The point defect Mg_Te in beta-gallium telluride (1 in 16) was studied in HSE06+D3(BJ), where its calculated energy of the lowest unoccupied state relative to the highest occupied state equals 0.000 eV.
Within DFT-PBEsol, the point defect V_Nb (q = 0) (site 2 of 2) in monoclinic ordered Ta₀.₅Nb₀.₅P in C2 (36-atom cell) is found to have a calculated energy of the lowest unoccupied state relative to the highest occupied state of 0.000 eV.
Within r2SCAN+D3(BJ), the point defect V_N (q = 0) (next to 2 Al and 2 Ga) in monoclinic Ga₃Al₅N₄P₄ in Pm (32-atom cell) is found to have a calculated energy of the lowest unoccupied state relative to the highest occupied state of 0.000 eV.
The point defect Al_As (8-fold site) in monoclinic tantalum diarsenide (TaAs₂) in C2/m (1 in 32) was studied in DFT-HSE06, where its calculated energy of the lowest unoccupied state relative to the highest occupied state equals 0.000 eV.
Within DFT (LDA), monoclinic YSc₄AlN₆ in P2/m is found to have a calculated energy of the lowest unoccupied state relative to the highest occupied state of 0.067 eV.
The point defect Ge_Ga in orthorhombic ordered In₀.₇₅Ga₀.₂₅As in Amm2 (1 in 4) was studied in DFT-HSE06, where its calculated energy of the lowest unoccupied state relative to the highest occupied state equals 0.000 eV.
Within DFT-PBEsol, the point defect Co_Ge in stannite-type copper zinc germanium selenide (1 in 4) (remark: doubtful: the moment doesn't fit the electron count, so bands are partly filled on this k-mesh) is found to have a calculated energy of the lowest unoccupied state relative to the highest occupied state of 0.000 eV.
Within DFT-r2SCAN, the point defect V_Ge (q = 0) (site 3 of 10) in trigonal SnGe₁₀Si in P3m1 (48-atom cell) is found to have a calculated energy of the lowest unoccupied state relative to the highest occupied state of 0.000 eV.
The point defect Se_Te (3-fold site) in rhombohedral Sb₄Te₃ in R-3m (16.7% Se) was studied in DFT-HSE06, where its calculated energy of the lowest unoccupied state relative to the highest occupied state equals 0.178 eV.
Within DFT-PBEsol, the point defect Br_Te (site 3 of 4) in a sheet of ordered HfSe₁.₂Te₀.₈ (1 in 8) is found to have a calculated energy of the lowest unoccupied state relative to the highest occupied state of 0.000 eV.
Within DFT-PBEsol, the point defect Hg_Ga (site 1 of 5) in triclinic Ga₅Al₂As₅Sb₂ in P1 (1 in 10) is found to have a calculated energy of the lowest unoccupied state relative to the highest occupied state of 0.000 eV and a calculated largest energy gap near the Fermi level of 0.264 eV.
monoclinic Sr₂Zn₂As₃ in C2/m was studied in N12, where its calculated energy of the lowest unoccupied state relative to the highest occupied state equals 0.000 eV.
A neutral Sn vacancy in SrSnS2 in Pmn21 (32-atom cell) was studied in LDA (VWN), where its calculated energy of the lowest unoccupied state relative to the highest occupied state equals 0.288 eV.
Within DFT-r2SCAN, the point defect Bi_Sn (next to 4 S and 2 Se) in orthorhombic Pb₄Sn₂S₃Se₃ in Pmm2 (1 in 4) is found to have a calculated energy of the lowest unoccupied state relative to the highest occupied state of 0.000 eV.
The point defect Gaᵢ (q = 0) in rhombohedral ScGa₃Al₂N₆ in R3 (48-atom cell) was studied in r2SCAN50, where its calculated energy of the lowest unoccupied state relative to the highest occupied state equals 2.715 eV, its total spin moment per cell equals 1 μ_B and its largest atomic spin magnetic moment equals 0.068 μ_B.
The point defect Bi_Si in orthorhombic zinc metasilicate (ZnSiO₃) in Ibam (1 in 8) was studied in DD-RSH-CAM, where its calculated energy of the lowest unoccupied state relative to the highest occupied state equals 4.149 eV, its total spin moment per cell equals 1 μ_B and its largest atomic spin magnetic moment equals 0.280 μ_B.